Simulation summary

Within ωB97M(2)//PBE0-D3(BJ), the gas-phase reaction Zr(NCO)(OMe)3 → Zr(OMe)3 + NCO (remark: not checked against measurements) is found to have a DH_298 (bond dissociation enthalpy) of 508.6 kJ mol⁻¹.
A La-for-Ge substitution (LaGe) in α-GeTe in R3m, rhombohedral was studied in r2SCAN+rVV10, where its Bader charge on La for defect charge state q = +1 equals 1.67 e.
gaseous NiCl2(C2H4) (name: dichloro(ethylene)nickel) was studied in binary-encounter-Bethe (BEB) theory on Hartree-Fock orbitals with an ωB97M-V threshold (remark: not checked against measurements; Hartree-Fock's electronic state may differ from DFT's), where its peak electron-impact total ionization cross section (TICS) equals 13.5 Å² and its position of the maximum in the electron ionisation cross-section equals 76 eV.
Within r2SCAN on r2SCAN+rVV10 geometries, the adsorbed product of the step O-SiMe2(NMe2)* + H → O-SiMe2(NMeCH2)* + H2 (earlier: SiMe2(NMe2)2 binds at O-H and loses NMe2 as HNMe2) on α-cristobalite SiO2(101) with 4.9 single silanols per nm² (coverage 0.61 per nm²) (remark: the product may have lower forms) is found to have a ΔE_vac (adsorbate-covered minus adsorbate-free surface) of -0.38 eV.
a pair of neutral Xe and Hf atoms in vacuum (lowest electronic state found, relative to the separated-atom limit) was studied in scalar-relativistic ωB97M-V (remark: not checked against measurements; lacks spin-orbit coupling, which matters here), where its interatomic potential energy U(r) at r = 3.25 Å equals 0.141 eV and its interatomic potential energy U(r) at r = 3.5 Å equals 0.071 eV.
Within r2SCAN ΔSCF on r2SCAN+rVV10 geometries, a surface Al atom (bonded to 5 O, and to N of the adsorbate; 0.9 Å below the adsorbate-free surface's top heavy atom) beside the adsorbed product of the step OH* + aniline → NHPh* + H2O on hydroxylated α-Al2O3(0001) slab carrying 15.3 bridging OH groups per square nanometer of surface (coverage = 0.73/nm2) (remark: its calibration, in a metal, may not carry over; the product may have lower forms) is found to have an Al 2p3/2 binding energy (referenced to the vacuum level of the adsorbate-free surface, calibrated to one measured line) of 77.21 eV.
The 24 In atoms in amorphous InGaZnO4 of low density (5.53 g/cm³) (defect-free, quenched sample 4) was studied in r2SCAN (remark: such values missed their lab check, which had only other elements; a learned potential made the glass), where its overall mean magnitude of the ¹¹⁵In NMR quadrupolar coupling C_Q equals 226 MHz, its mean absolute ¹¹⁵In quadrupolar coupling constant C_Q over the 16 sites coordinated by 5 O atoms equals 234 MHz and its mean absolute ¹¹⁵In quadrupolar coupling constant C_Q over the 8 sites coordinated by 6 O atoms equals 211 MHz.
A substitutional Cu dopant (CuSi) in Si-I (charge 0, spin 1/2, about Cs symmetry, nucleus: Si with 1 Cu at 2.28 Å and 3 Si at 2.32 to 2.37 Å, 3.8 Å from the atom with the most spin) was studied in PBEsol on HSE06 geometries (remark: not the lowest state that a search found; not HSE06's ground state; a mean over unlike nuclei or directions; may be spin-contaminated; sensitive to the k-mesh; rough, as it's sensitive to the k-mesh; the isotropic part lacks core polarization), where its isotropic HFCC of ²⁹Si equals -5.73 MHz and its axial spin-dipolar term b of the ²⁹Si A-tensor (A∥ = a_iso + 2b) equals -2.03 MHz.
Within scalar-relativistic LDA, a pair of neutral H and Y atoms in vacuum (lowest electronic state found, relative to the separated-atom limit) (remark: not checked against measurements) is found to have an interatomic potential energy U(r) at r = 0.6 Å of 64.50 eV, an interatomic potential energy U(r) at r = 0.7 Å of 38.76 eV, an interatomic potential energy U(r) at r = 0.8 Å of 23.69 eV, an interatomic potential energy U(r) at r = 0.9 Å of 14.49 eV, an interatomic potential energy U(r) at r = 1 Å of 8.600 eV and an interatomic potential energy U(r) at r = 1.1 Å of 4.675 eV.
a pair of neutral P and K atoms in vacuum (lowest electronic state found, relative to the separated-atom limit) was studied in scalar-relativistic r2SCAN (remark: not checked against measurements), where its interatomic potential energy U(r) at r = 0.45 Å equals 924.2 eV, its interatomic potential energy U(r) at r = 0.5 Å equals 691.4 eV, its interatomic potential energy U(r) at r = 0.6 Å equals 418.4 eV, its interatomic potential energy U(r) at r = 0.7 Å equals 275.5 eV, its interatomic potential energy U(r) at r = 0.8 Å equals 188.0 eV and its interatomic potential energy U(r) at r = 0.9 Å equals 127.6 eV.
the gas-phase dissociative ionization e⁻ + InF(OH) → InF⁺ + OH + 2 e⁻ was studied in r2SCAN-D4//ωB97X-D3(BJ) (remark: not checked against measurements), where its E_th (thermochemical, 0 K) equals 11.51 eV.
Within HSE06 on r2SCAN+rVV10 geometries, strontium-doped Hf0.5Zr0.5O2, monoclinic P21/c polymorph, 6.25% cation-site substitution, 3.12% of O sites vacant as compensation (relaxed lattice parameters and positions (zero stress), one Hf15Zr15Sr2O62 SQS, no configurational averaging) (remark: not checked against measurements) is found to have a calculated electronic band gap (counting any defect levels) of 5.31 eV.